DFT results

A complex of an O vacancy and a Cu atom occupying a Zn lattice site in zincite (zinc(II) oxide) (global-minimum configuration found for each charge state) was studied in HSE06 (remark: it may have changed its form; not checked against measurements), where its E_form(ε_biax = -2%) − E_form(ε_biax = 0), (001) plane, q = +1, EF = EV equals 173 meV.
the ligand-exchange pathway from WOF4 + Zn(C2H5)2 to WO(C2H5)F3 + Zn(C2H5)F in the gas phase was studied in transition-state theory with Eckart tunneling on ωB97M-V//ωB97X-D3(BJ) (ωB97X-V for some structures) (remark: not checked against measurements), where its log10 per-collision reaction probability (HPL, 100 °C) equals -8.0, its log10 per-collision reaction probability (HPL, 200 °C) equals -7.6, its log10 per-collision reaction probability (HPL, 300 °C) equals -7.3 and its log10 per-collision reaction probability (HPL, 400 °C) equals -7.1.
Within rev-vdW-DF2, the reaction Si(CH3)2(N(C(CH3)(NCH(CH3)2))(CH(CH3)2))* → iPr-amd* + Si(CH3)2* on Cu(111) (iPr-amd: N,N'-diisopropylacetamidinate) is found to have a stretched N-Si bond length in the TS geometry (bond breaking) of 2.79 angstrom, a transition-state imaginary-mode wavenumber with immobile slab atoms, sign dropped of 122 cm^-1, a net adsorbate charge at the transition state from Bader analysis of -0.18 e and a zero-point energy contribution to the forward activation barrier of -0.06 eV.
A freestanding 0.99-nm-thick (0001)-oriented thin film of cobalt metal [No. 194] (5-atomic-layer-thick film) was studied in RPBE on rescaled PBEsol geometries (remark: a lower magnetic state may have been missed), where its max. site magnetic moment equals 1.75 μ_B, its minimum local magnetic moment (negative if antiparallel to the largest) equals 1.66 μ_B and its Σμ_i over all atoms in the 5-atom cell equals 8.52 μ_B.
Within r2SCAN, a free-standing 1.06 nm diameter [100] nanowire of MoSi2 [I4/mmm] (21 atoms per repeat, as Mo7Si14) (remark: magnetic here, unlike the bulk, perhaps spuriously) is found to have a mean relative bond-length change Δd/d0 on relaxing the ideal bulk-truncated structure of -1.6 % and a maximum wire width measured from nucleus to nucleus of 10.1 angstrom.
A surface O atom (bonded to Ti, and to Hf of the adsorbate; accepting an H bond from O; 0.1 Å above the adsorbate-free surface's top heavy atom) beside reacted Hf(NMe2)4 (turned into C8H25HfN4 (with H from the slab, on O and Ti)) on hydroxylated anatase TiO2(001), with 4.7 terminal OH per nm² (coverage 0.78 per nm²) was studied in r²SCAN ΔSCF on r²SCAN+rVV10 geometries (remark: its lab check passed, but had no case like this; the real surface's full reconstruction is left out; other products may be lower), where its oxygen 1s ionisation energy referred to the adsorbate-free surface's vacuum level after calibration against a single measured line equals 535.46 eV, its XPS chemical shift of O 1s from the substrate component equals -0.19 eV, its initial-state contribution to the O 1s core-level shift relative to the substrate peak equals -0.44 eV and its final-state (screening) contribution to the O 1s binding energy shift from the substrate line equals 0.25 eV.
the reaction H2O2 + Zr(OH)3(OZrF(OH)2) → ZrF(OH)2(OOH) + Zr(OH)4 in aqueous solution (in pure water, 1 M undissociated molecules, continuum solvation only) was studied in PBE0-D3(BJ)/SMD//B3LYP-D4 (remark: checked against only a few measurements), where its ΔG_rxn at 25 °C equals 9.3 kJ mol⁻¹.
Within rev-vdW-DF2, the reaction Ru(CH2CHCHCH2)* + O* → Ru* + CH2CHCHCH2O* on Ru(10-15) (remark: this method puts whole depositions too far uphill) is found to have a ΔE_rxn (species adsorbed separately) of 1.08 eV.
Within LDA, wurtzite Al0.75Sc0.25N with La on 16.7% of the cation sites ((0001) film at +1% biaxial strain, one quasi-random Al28Sc12La8N48 cell) (remark: the same calculation in r2SCAN+rVV10 missed its lab check) is found to have an in-plane optical dielectric constant (perpendicular to c) of 6.24 and an electronic contribution-only relative permittivity ε∞,33, 3 ∥ c of 6.37.
An O atom (bonded to 3 Ga at 1.84 to 2.02 Å) in amorphous oxide of Ga and Zn in the atomic ratio 5:1 (pristine, quenched model 2) was studied in r²SCAN with semicore states (remark: such values missed their lab check; a learned potential made the glass), where its electric quadrupole coupling constant C_Q of the O-17 nucleus equals 5.68 MHz.
A Cl interstitial defect in titanium mononitride [No. 225] (competing low-energy geometry, Cl_N plus the kicked-out N in an off-lattice position, Cl coordination: 6 Ti + 10 N, d(Cl–nearest ideal N site) = 0.13 Å) was studied in PBEsol on rescaled r²SCAN geometries (remark: not checked against measurements; the small cell strains the interstitial, raising its energy), where its energy above the r2SCAN ground-state configuration (Cl coordinated by 6 Ti and 6 N, host N displaced from its lattice position, ZPE not included) equals 0.15 eV.
tetragonal (P42/nmc) Hf0.5Zr0.5O2 with Er on 6.25% of the cation sites and compensating vacancies on 1.56% of the O sites (clamped to the polar phase's (111) plane at +2% biaxial strain, in its own lowest orientation, one quasi-random Hf15Zr15Er2O63 cell) was studied in r2SCAN (remark: not checked against measurements; the tetragonal cell is distorted, and is tetragonal only on average), where its average high-frequency dielectric constant ε∞ equals 4.80.
Within r2SCAN, the Σ21 (4-21)[11-2] symmetric tilt grain boundary in bcc Mo is found to have a radius of the largest interstitial hole, to the nearest nucleus of 2.22 angstrom.
a regular Al-O bond near the interface of amorphous Al2O3 on bixbyite In2O3(001) (0.4 Å into the amorphous Al2O3 from interface 1, total charge 0, reaction: Al-O + H2 → Al-H + H-O) was studied in r2SCAN (remark: one path at one site in one model; the bonds that change differ from those named; not checked against measurements), where its ΔE‡ (forward) equals 1.23 eV, its reverse reaction barrier equals 0.13 eV and its ΔE_rxn equals 1.10 eV.
Within r²SCAN+rVV10, Al–Ce co-doped polar o-phase HfO2 (Pca2_1) with Al on 6.25% and Ce on 3.12% of cation sites, compensated by vacancies on 1.56% of O sites (stress-free, one Hf29Al2CeO63 SQS, monodomain, 1 = long axis, 3 = polarization direction with fluorite as the nonpolar reference) (remark: not checked against measurements) is found to have a d33 of -2.8 pm/V, a d31 of -2.5 pm/V, a d32 of -1.9 pm/V, a d15 of -2.4 pm/V, a d24 of 7.8 pm/V and an effective thin-film piezoelectric constant d33,f, clamped in plane, along c of -4.08 pm/V.
an extra O atom in amorphous Ru72B28 (in one cell, at the most stable site, with nearby atoms B 1.40, B 1.44, Ru 2.03 Å away, without zero-point energy) was studied in r2SCAN (remark: not checked against measurements; a learned potential made the glass), where its lowest site solution energy per atom referenced to gaseous O2 in its triplet state equals -0.79 eV.
Pb:Hf0.5Zr0.5O2 in the antipolar Pbca phase, 3.12 cation% Pb, with compensating V_O on 1.56% of O sites (fully relaxed Zr16Hf15PbO63 supercell, one special quasi-random structure) was studied in r2SCAN (remark: not checked against measurements), where its energy referenced to the polar Pca21 structure equals -9.1 meV per formula unit.
the gas-phase dissociative electron attachment e⁻ + In(C5Me5) → In + C5Me5⁻ was studied in B2GP-PLYP-D3(BJ)//ωB97X-D3(BJ) (remark: not checked against measurements), where its 0 K thermochemical threshold energy equals 1.77 eV.
The reaction B-N + H2O → B-OH + H-N of one molecule with one B-N bond in amorphous SiBCN with 8% H (modelled as Si28B24N54C8H10) (at one 1.49 Å bond picked as typical, with the attacked B bonded to 2 N and 1 C, and the leaving N to 1 B and 2 Si at angles of 104° and 129° to the bond) was studied in rev-vdW-DF2 on r²SCAN+rVV10 geometries (remark: the same calculation in r2SCAN+rVV10 missed its lab check on reaction energies; the glass is a bond-switching model; this glass's gap and easiest reactions may be those of defects), where its reaction energy relative to the gas-phase molecule and the pristine glass (negative = exothermic) equals -0.67 eV.
Within B2GP-PLYP-D3(BJ)//ωB97X-D3(BJ), the gas-phase dissociative electron attachment e⁻ + SiMe2(OSiMe3)2 → (CH3)3SiOSi(CH3)OSi(CH3)3 + CH3⁻ (parent molecule: octamethyltrisiloxane) (remark: not checked against measurements) is found to have a 0 K thermochemical threshold energy of 4.03 eV.
Within r²SCAN + harmonic transition-state theory, the arsenic dangling bond with two Ga back-bond neighbors near the interface between Al2O3 and As-terminated GaAs(001) (0.7 Å into the GaAs from interface 1, the upper As-terminated (001) face of GaAs against Al2O3, total charge 0, reaction: As-H → bare As + H in a nearby bond) (remark: one path at one site in one model; the bonds that change differ from those named; only H's modes are counted; no tunnelling; not checked against measurements) is found to have a KIE (kH/kD) of the forward reaction at 125 °C of 2.4, a KIE (kH/kD) of the forward reaction at 400 °C of 1.8, a H/D KIE for the reverse step at 125 °C of 2.6 and a H/D KIE for the reverse step at 400 °C of 1.9.
Within B2GP-PLYP-D3(BJ)//ωB97X-D3(BJ), H⁻ production by DEA to gas-phase SnHI2 with SnI2 as the neutral fragment (remark: not checked against measurements) is found to have a 0 K thermochemical threshold energy of 0.55 eV.
Within RPBE on r²SCAN geometries, V_W in a-Ta40W35Si25 (mean value over the sites sampled) (remark: not checked against measurements; a learned potential made the glass; only 2 sites gave a value; sites were chosen for an easy hop of the host's atom) is found to have a W–vacancy exchange barrier for a neighbouring W atom of 1.42 eV.
a pair of neutral As and Pt atoms in vacuum (unrestricted formalism, lowest electronic state obtained) was studied in scalar-relativistic r²SCAN, where its excess of α over β electrons at an interatomic distance of 0.35 Å equals 1, its excess of α over β electrons at an interatomic distance of 0.4 Å equals 1, its excess of α over β electrons at an interatomic distance of 0.45 Å equals 1, its excess of α over β electrons at an interatomic distance of 0.5 Å equals 1, its excess of α over β electrons at an interatomic distance of 0.6 Å equals 1 and its excess of α over β electrons at an interatomic distance of 0.7 Å equals 1.
Within ωB97M-V//r²SCAN+rVV10, the reaction O-H* + Ru(EtCp)(NC4H4) → O-Ru(EtCp)* + pyrrole (Ru(EtCp)(NC4H4) = (ethylcyclopentadienyl)(pyrrolyl)ruthenium) on amorphous SiO2 with 4.1 OH/nm² (1.45 nm² of surface per supercell) (remark: r2SCAN+rVV10 missed its lab check on barriers; a lower path may exist; one patch of a glass that a learned potential made; the slab has a lower form) is found to have a reaction barrier from the adsorbed state of 1.16 eV and an apparent activation energy relative to the separated reactants of -0.33 eV.
Within HSE06, the strontium nickel silicide SrNiSi3 [No. 107] (after r2SCAN structural relaxation) is found to have a ρλ along the a axis at constant λ of 13.1 ×10⁻¹⁶ Ω m², a ρλ along the c axis at constant λ of 23.0 ×10⁻¹⁶ Ω m² and a ρλ product (constant mean free path, from the direction-averaged conductivity) of 15.3 ×10⁻¹⁶ Ω m².
cyclo-[CH2CH2CH2CHCH] on Si-terminated NiSi2(111) was studied in rev-vdW-DF2, where its minimum adsorbate–surface C–Si distance equals 1.96 angstrom and its largest C-C bond length inside the adsorbate equals 1.60 angstrom.
Within r2SCAN, a Zn atom (bonded to 4 O; 3.14 Å from the defect) at interstitial H (charge -1; as a hydroxyl; nearest metals Ga at 2.4 Å, In at 2.5 Å, In at 2.7 Å, In at 2.9 Å and In at 3.1 Å) in amorphous InGaZnO4 (remark: such values missed their lab check; a learned potential made the glass; metals trap two of the electrons, and in HSE06 such forms are almost never as stable as charge +1; includes a lasting rearrangement of the glass) is found to have a ⁶⁷Zn quadrupole coupling C_Q (eQV_zz/h) of 30.0 MHz and an electric field gradient asymmetry parameter of 0.67.
O at an interstitial site in amorphous In-Ga-Zn oxide (In:Ga:Zn = 5:1:3 at. ratio) (at a site where it rests at charge 0 as a peroxide ion, with O bonded to Ga at 1.92 Å, In at 2.46 Å, In at 2.61 Å, and O bonded to Zn at 2.11 Å, In at 2.15 Å) was studied in r2SCAN (remark: a learned potential made the glass; not checked against measurements, and a related check on crystals missed; a single hole may be bound too weakly; one site in one model), where its (-/0) defect level below the bottom of the conduction band equals 0.68 eV, its (2-/-) defect level below the bottom of the conduction band equals 0.67 eV, its (-/0) defect level above the top of the valence band equals 0.31 eV and its (2-/-) defect level above the top of the valence band equals 0.32 eV.
Within DD-PBE0 on HSE06 geometries, a complex of a N interstitial defect and As at a substitutional site in diamond cubic elemental silicon [No. 227] (charge +1, spin 1/2, about C1 symmetry, nucleus: As with 4 Si at 2.40 to 2.42 Å, part of the defect, 4.57 Å from the atom with the most spin) (remark: this charge is never the stable one) is found to have a ⁷⁵As nuclear quadrupole coupling constant of -16.8 MHz and a Voronoi spin population of the atom of 0.008 electrons.
Within r²SCAN+rVV10, a C atom (bonded to 2 C and N) of intact adsorbed aniline on hydroxylated monoclinic HfO2(-111), with 2.3 terminal OH and 2.3 bridging OH per nm² (coverage 0.76 per nm²) is found to have a shortest C–C bond length of 1.39 angstrom, a maximum bond distance r_max(C–C) of 1.40 angstrom, a C-N bond distance of 1.42 angstrom and a z − z(top heavy atom of the adsorbate-free surface) of 1.3 angstrom.
Cl at a substitutional site in diamond (carbon) (charge +1, spin 1, about C2v symmetry, nucleus: C with 3 C at 1.48 Å and 1 Cl at 2.03 Å, with the most spin, mean of 2 alike) was studied in PBEsol on HSE06 geometries, where its isotropic HFCC for ¹³C equals 43.0 MHz, its ¹³C anisotropic hyperfine parameter b (A∥ = a + 2b) equals 34.7 MHz and its Voronoi spin population of the atom equals 0.549 electrons.